Within HSE06, a C atom occupying an O lattice site (CO) in α-quartz SiO2 (charge 0, spin 1, about C1 symmetry, nucleus: O with 2 Si at 1.61 Å, 3.3 Å from the atom with the most spin) is found to have an oxygen-17 hyperfine interaction tensor eigenvalue closest to zero of -1.92 MHz, an intermediate-magnitude principal value of the ¹⁷O hyperfine tensor of -1.95 MHz, a principal component of A(¹⁷O) with the largest absolute value of -4.29 MHz and a core-polarization contribution to the ¹⁷O isotropic hyperfine coupling constant of 0.40 MHz. An O vacancy complexed with a Sn atom occupying a Hf lattice site (VO–SnHf) in m-HfO2 (charge -1, spin 1/2, on the O site with 3 Hf at a mean 2.08 Å, about C1 symmetry, nucleus: O with 3 Hf at 2.07 to 2.18 Å, 2.53 Å from the atom with the most spin) was studied in HSE06, where its oxygen-17 hyperfine interaction tensor eigenvalue closest to zero equals -27.8 MHz, its intermediate-magnitude principal value of the ¹⁷O hyperfine tensor equals -28.1 MHz, its principal component of A(¹⁷O) with the largest absolute value equals -36.1 MHz and its core-polarization contribution to the ¹⁷O isotropic hyperfine coupling constant equals 1.46 MHz. An Al self-interstitial (Al_i) in α-Al2O3 (R-3c) (charge +2, spin 1/2, about C3 symmetry, nucleus: O with 4 Al at 1.77 to 2.11 Å, 1.77 Å from the atom with the most spin, mean of 3 alike) was studied in HSE06 (remark: this charge is never the stable one), where its oxygen-17 hyperfine interaction tensor eigenvalue closest to zero equals -13.8 MHz, its intermediate-magnitude principal value of the ¹⁷O hyperfine tensor equals -13.9 MHz, its principal component of A(¹⁷O) with the largest absolute value equals -21.1 MHz and its core-polarization contribution to the ¹⁷O isotropic hyperfine coupling constant equals 1.34 MHz.